## monoclinic As₄Ga₆InSb₃ (Cm)
BEEF-vdW results
remark: doubtful: it includes the strain energy of another functional's geometry
formation energy per atom: -0.2 eV per atom

## orthorhombic CoNiPd₄Sn₂ (Amm2)
MACE-MPA-0 (machine-learned potential) results
formation energy per atom: -0.3 eV per atom

## trigonal PdS₂Se₂W (P3̄m1)
SCAN results
remark: doubtful: it includes the strain energy of another functional's geometry
formation energy per atom: -0.2 eV per atom

## tetragonal IrTi
DFT-HSE06 results
remark: doubtful: it includes the strain energy of another functional's geometry
formation energy per atom: -1.0 eV per atom

## trigonal NV₆ (P3̄1m)
SevenNet-l3i5 (machine-learned potential) results
formation energy per atom: -0.4 eV per atom

## tetragonal Ni₂V (I4/mmm)
DFT-PBEsol results
formation energy per atom: -0.2 eV per atom

## cubic F₄LiNa₂ (Fd3̄m)
DFT (LDA) results
formation energy per atom: -2.5 eV per atom

## tetragonal BrCl₄Cs₂IMo (I4mm)
MACE-MPA-0 (machine-learned potential) results
formation energy per atom: -1.4 eV per atom

## tetragonal Ba₂OSc₂Sn₂ (I4/mmm)
LAK results
remark: doubtful: it includes the strain energy of another functional's geometry
formation energy per atom: -1.4 eV per atom

## monoclinic AlC₃Ge₂NSi (Pm)
RPA@r2SCAN results
formation energy per atom: -0.2 eV per atom

## hexagonal AlCo₃Sc₂ (P6₃/mmc)
PET-OMat-S (machine-learned potential) results
formation energy per atom: -0.5 eV per atom

## monoclinic HgPb₂S₄Sn (C2/m)
DFT (LDA) results
remark: doubtful: it includes the strain energy of another functional's geometry
formation energy per atom: -0.5 eV per atom

## tetragonal Ga₂Mo₃ (P4/mbm)
SOGGA11 results
formation energy per atom: 0.1 eV per atom

## monoclinic C₄Si₃ (C2/m)
DFT-r2SCAN results
formation energy per atom: 0.1 eV per atom

## orthorhombic Co₂Ga₅Sr (Immm)
DFT-PBEsol results
formation energy per atom: -0.4 eV per atom

## orthorhombic FeNiPd (Cmcm)
PET-OMat-S (machine-learned potential) results
formation energy per atom: 0.0 eV per atom

## orthorhombic PdY (Cmcm)
DFT-r2SCAN results
formation energy per atom: -0.9 eV per atom
observed: PdY (phase not stated): formation enthalpy = -190 kJ/mol (298 K, high temperature calorimetry)

## Rh2VAl (Fm-3m)
vdW-DF-cx results
remark: doubtful: it includes the strain energy of another functional's geometry
formation energy per atom: -0.6 eV per atom

## orthorhombic Ag₅NiPt₄ (Pmmm)
r2SCAN+rVV10 results
remark: doubtful
formation energy per atom: 0.1 eV per atom

## spinel CuRh₂Se₄
DFT-r2SCAN results
formation energy per atom: -0.5 eV per atom

## rhombohedral AsIn₅N₃P (R3m)
DFT-r2SCAN results
formation energy per atom: 0.0 eV per atom

## tetragonal Al₃Cu₂Ni (P4mm)
DFT (LDA) results
remark: doubtful: it includes the strain energy of another functional's geometry
formation energy per atom: -0.3 eV per atom

## rhombohedral Mo₂N₃Ta (R32)
DFT-r2SCAN results
formation energy per atom: -0.7 eV per atom

## Au2PBi (I-42d)
DFT-r2SCAN results
formation energy per atom: 0.1 eV per atom